Simulation summary

PBEsol on HSE06 geometries gives Ru at an interstitial site in monoclinic HfO2 (charge state +2, S = 1, approximately Ci symmetry) (remark: the ground state is unsure) a total spin population on the Hf atoms of 0.01 electrons, a total spin population on the O atoms of 0.50 electrons and a total spin population on the Ru atoms of 1.49 electrons.